{"formula": "Ta2Ni3Al(10-10)", "sg": "P6_3/mmc, hexagonal", "case": "12.6 Å film", "xc": "DFT (PBEsol)", "work function [eV]": 4.4}